Calculated properties

transition-state theory on optB88-vdW//r²SCAN+rVV10 run on pristine (100) surface of TiN, bis(ethylcyclopentadienyl)ruthenium adsorbed on a full inhibitor layer of hexamethyldisilazane (bound by SiMe3(NHSiMe3) → Si2C6H18N* + ½ H2; 1.7 per nm²), less one molecule per cell,, 1.78 nm² of surface per supercell (remark: not checked against measurements; with estimated vibrations) finished: activation energy for molecular desorption from the Arrhenius equation at 250 °C = 1.39 eV, log10(k_des/s⁻¹) for molecular desorption at 150 °C = 1.6, log10(k_des/s⁻¹) for molecular desorption at 250 °C = 4.8, log10(k_des/s⁻¹) for molecular desorption at 350 °C = 7.0
transition-state theory on ωB97M-V//r²SCAN+rVV10 run on OH-terminated amorphous Ta2O5 (4.7 OH nm⁻²), (dimethylamino)trimethylsilane adsorbed, 1.27 nm² of surface per supercell (remark: not checked against measurements; one patch of a glass that a learned potential made; the slab has a lower form) finished: activation energy for molecular desorption from the Arrhenius equation at 250 °C = 1.35 eV, log10(k_des/s⁻¹) for molecular desorption at 150 °C = 4.0, log10(k_des/s⁻¹) for molecular desorption at 250 °C = 7.1, log10(k_des/s⁻¹) for molecular desorption at 350 °C = 9.1, log10(k_des/s⁻¹) for molecular desorption at 450 °C = 10.6
transition-state theory on optB88-vdW//r²SCAN+rVV10 run on OH-terminated amorphous SiO2 (4.1 OH nm⁻²), bis(ethylcyclopentadienyl)ruthenium adsorbed on a full inhibitor layer of benzotriazole (bound by benzotriazole + OH* → C6H4N3* + H2O; 2.1 per nm²), 1.45 nm² of surface per supercell (remark: not checked against measurements; one patch of a glass that a learned potential made; the slab has a lower form; with estimated vibrations) finished: activation energy for molecular desorption from the Arrhenius equation at 250 °C = 1.23 eV, log10(k_des/s⁻¹) for molecular desorption at 150 °C = 3.6, log10(k_des/s⁻¹) for molecular desorption at 250 °C = 6.4, log10(k_des/s⁻¹) for molecular desorption at 350 °C = 8.3
transition-state theory on r²SCAN+rVV10 run on clean C54-TiSi2(001) surface, MoO2Cl2 adsorbed on a full inhibitor layer of (dimethylamino)trimethylsilane (bound by SiMe3(NMe2) → SiC3H9* + C2H6N*; 1.3 per nm²), 1.57 nm² of surface per supercell (remark: not checked against measurements; the slab has a lower form; with estimated vibrations) finished: activation energy for molecular desorption from the Arrhenius equation at 400 °C = 4.83 eV, log10(A_des / s⁻¹) for molecular desorption at 400 °C = 19.2, log10(k_des/s⁻¹) for molecular desorption at 250 °C = -27.4, log10(k_des/s⁻¹) for molecular desorption at 400 °C = -17.0, log10(k_des/s⁻¹) for molecular desorption at 550 °C = -10.4
transition-state theory on optB88-vdW//r²SCAN+rVV10 run on bare W(110), bis(diethylamino)silane adsorbed on a full inhibitor layer of butanethiol (bound by BuSH → C4H9* + S* + ½ H2; 2.7 per nm²), 1.48 nm² cell (remark: not checked against measurements; with estimated vibrations) finished: activation energy for molecular desorption from the Arrhenius equation at 250 °C = 1.03 eV, log10(k_des/s⁻¹) for molecular desorption at 150 °C = 6.6, log10(k_des/s⁻¹) for molecular desorption at 250 °C = 9.0, log10(k_des/s⁻¹) for molecular desorption at 350 °C = 10.5
transition-state theory on optB88-vdW//r²SCAN+rVV10 run on hydroxylated monoclinic ZrO2(-111), with 4.5 bridging OH per nm², bis(dimethylamino)dimethylsilane adsorbed, 1.33 nm² cell (remark: not checked against measurements; includes a rearrangement of the surface) finished: activation energy for molecular desorption from the Arrhenius equation at 250 °C = 1.42 eV, log10(k_des/s⁻¹) for molecular desorption at 150 °C = 4.0, log10(k_des/s⁻¹) for molecular desorption at 250 °C = 7.3, log10(k_des/s⁻¹) for molecular desorption at 350 °C = 9.5, log10(k_des/s⁻¹) for molecular desorption at 450 °C = 11.0
transition-state theory on r²SCAN+rVV10 run on Ru(0001) with 1 ML of H in fcc hollow sites, (dimethylamino)trimethylsilane adsorbed, 1.01 nm² of surface per supercell (remark: not checked against measurements; another reaction may be faster) finished: activation energy for molecular desorption from the Arrhenius equation at 250 °C = 0.61 eV, log10(A_des / s⁻¹) for molecular desorption at 250 °C = 16.9, log10(k_des/s⁻¹) for molecular desorption at 150 °C = 9.6, log10(k_des/s⁻¹) for molecular desorption at 250 °C = 11.0, log10(k_des/s⁻¹) for molecular desorption at 350 °C = 11.9, log10(k_des/s⁻¹) for molecular desorption at 450 °C = 12.6
transition-state theory on HSE06-D3(BJ)//r²SCAN+rVV10 run on Cu2O(100) with 5.6 bridging OH per nm² (a model of copper's native oxide), bis(ethylcyclopentadienyl)ruthenium adsorbed on a full inhibitor layer of acetylacetone (enol) (bound by Hacac + OH* → C5H7O2* + H2O; 2.8 per nm²), less one molecule per cell,, 1.43 nm² cell (remark: not checked against measurements; with estimated vibrations) finished: activation energy for molecular desorption from the Arrhenius equation at 250 °C = 0.93 eV, log10(k_des/s⁻¹) for molecular desorption at 150 °C = 7.2, log10(k_des/s⁻¹) for molecular desorption at 250 °C = 9.3, log10(k_des/s⁻¹) for molecular desorption at 350 °C = 10.7
transition-state theory on rev-vdW-DF2//r²SCAN+rVV10 run on a-Si3N4 surface bearing 4.3 NH2 groups and 4.3 NH groups per nm², dimethylbis(methylcyclopentadienyl)hafnium adsorbed, 2.33 nm² of surface per supercell (remark: not checked against measurements; one patch of a glass that a learned potential made; the slab has a lower form) finished: activation energy for molecular desorption from the Arrhenius equation at 250 °C = 0.64 eV, log10(k_des/s⁻¹) for molecular desorption at 150 °C = 10.2, log10(k_des/s⁻¹) for molecular desorption at 250 °C = 11.7, log10(k_des/s⁻¹) for molecular desorption at 350 °C = 12.7
transition-state theory on optB88-vdW//r²SCAN+rVV10 run on OH-terminated amorphous Al2O3 (7.2 OH nm⁻²), MoCl5 adsorbed on a full inhibitor layer of iodoethane (bound by EtI + H* → C2H5* + HI; 4.5 per nm²), 1.11 nm² of surface per supercell (remark: not checked against measurements; one patch of a glass that a learned potential made; the slab has a lower form; with estimated vibrations) finished: activation energy for molecular desorption from the Arrhenius equation at 400 °C = 1.32 eV, log10(k_des/s⁻¹) for molecular desorption at 250 °C = 6.7, log10(k_des/s⁻¹) for molecular desorption at 400 °C = 9.5, log10(k_des/s⁻¹) for molecular desorption at 550 °C = 11.3
transition-state theory on HSE06-D3(BJ)//r²SCAN+rVV10 run on amorphous HfO2 with 6.7 OH per nm², HfI4 adsorbed on a full inhibitor layer of bis(dimethylamino)dimethylsilane (bound by SiMe2(NMe2)2 + H* → SiC4H12N* + C2H7N; 1.7 per nm²), less one molecule per cell,, 1.19 nm² cell (remark: not checked against measurements; one patch of a glass that a learned potential made; with estimated vibrations) finished: activation energy for molecular desorption from the Arrhenius equation at 250 °C = 1.84 eV, log10(k_des/s⁻¹) for molecular desorption at 150 °C = -2.7, log10(k_des/s⁻¹) for molecular desorption at 250 °C = 1.5, log10(k_des/s⁻¹) for molecular desorption at 350 °C = 4.3
transition-state theory on r²SCAN+rVV10 run on bare Mo(110) surface, thiophene adsorbed, 1.12 nm² of surface per supercell finished: activation energy for molecular desorption from the Arrhenius equation at 250 °C = 2.87 eV, log10(A_des / s⁻¹) for molecular desorption at 250 °C = 17.8, log10(k_des/s⁻¹) for molecular desorption at 150 °C = -16.5, log10(k_des/s⁻¹) for molecular desorption at 250 °C = -9.9, log10(k_des/s⁻¹) for molecular desorption at 350 °C = -5.5, log10(k_des/s⁻¹) for molecular desorption at 450 °C = -2.3
transition-state theory on r²SCAN+rVV10 run on bare Cu(111) surface, HfCl4 adsorbed on a full inhibitor layer of pivalic acid (bound by tBuCOOH → C5H9O2* + ½ H2; 3.4 per nm²), less one molecule per cell,, 1.48 nm² of surface per supercell (remark: not checked against measurements; the inhibitors move aside, over an unknown barrier; with estimated vibrations) finished: activation energy for molecular desorption from the Arrhenius equation at 250 °C = 2.27 eV, log10(A_des / s⁻¹) for molecular desorption at 250 °C = 16.8, log10(k_des/s⁻¹) for molecular desorption at 150 °C = -10.2, log10(k_des/s⁻¹) for molecular desorption at 250 °C = -5.0, log10(k_des/s⁻¹) for molecular desorption at 350 °C = -1.5
transition-state theory on HSE06-D3(BJ)//r²SCAN+rVV10 run on amorphous WO3 with 4.1 OH/nm² (model of the native oxide on W), ethanol adsorbed, 1.46 nm² of surface per supercell (remark: not checked against measurements; one patch of a glass that a learned potential made) finished: activation energy for molecular desorption from the Arrhenius equation at 250 °C = 0.75 eV, log10(k_des/s⁻¹) for molecular desorption at 150 °C = 8.9, log10(k_des/s⁻¹) for molecular desorption at 250 °C = 10.6, log10(k_des/s⁻¹) for molecular desorption at 350 °C = 11.8, log10(k_des/s⁻¹) for molecular desorption at 450 °C = 12.6
transition-state theory on r²SCAN+rVV10 run on bare Si(100), with buckled dimers (p(2×2)), GeH4 adsorbed, 1.18 nm² cell finished: activation energy for molecular desorption from the Arrhenius equation at 250 °C = 0.39 eV, log10(A_des / s⁻¹) for molecular desorption at 250 °C = 14.8, log10(k_des/s⁻¹) for molecular desorption at 150 °C = 10.1, log10(k_des/s⁻¹) for molecular desorption at 250 °C = 11.0, log10(k_des/s⁻¹) for molecular desorption at 350 °C = 11.6, log10(k_des/s⁻¹) for molecular desorption at 450 °C = 12.0
transition-state theory on rev-vdW-DF2//r²SCAN+rVV10 run on disordered RuO2 layer on Ru(0001), with 3.8 OH per nm² (a model of ruthenium's native oxide), MoOF4 adsorbed, 1.57 nm² of surface per supercell (remark: not checked against measurements; a structure isn't fully relaxed; its electronic state is in doubt; one patch of a glass that a learned potential made; the reference surface relaxed to a lower form) finished: activation energy for molecular desorption from the Arrhenius equation at 250 °C = 1.68 eV, log10(k_des/s⁻¹) for molecular desorption at 150 °C = -2.3, log10(k_des/s⁻¹) for molecular desorption at 250 °C = 1.5, log10(k_des/s⁻¹) for molecular desorption at 350 °C = 4.1, log10(k_des/s⁻¹) for molecular desorption at 450 °C = 6.0